When Nb4MoOs3 [Im-3m] is calculated with GGA-PBE, the bulk modulus K is 258 GPa.

We ran r2SCAN+rVV10 on scheelite-type sodium perrhenate and found that its bulk modulus K is 38 GPa.

We ran r²SCAN on MgPt [P4/mmm] and found that its bulk modulus K is 138 GPa.

We ran r2SCAN+rVV10 on Cs2NiO2 [I4/mmm] and found that its bulk modulus K is 29 GPa.

We ran r²SCAN on BaBe4O5 [Cmm2] and found that its bulk modulus K is 122 GPa.

We ran GGA-PBE on tetragonal ditantalum boride [No. 140] and found that its bulk modulus K is 250 GPa.

We ran r²SCAN on monoclinic BaBeTiO4 [No. 8] and found that its bulk modulus K is 72 GPa.

We ran GGA-PBE on tetragonal BeB2C2 [No. 115] and found that its bulk modulus K is 281 GPa.